First-principles data

## Mg4As3P5 (P1)
GGA-PBEsol results
average electron effective mass: 0.48 m0

## SnPb2SeTe2 (#156)
HISS+SOC results
remark: doubtful: the gap is so narrow that the bands may be inverted
average electron effective mass: 0.04 m0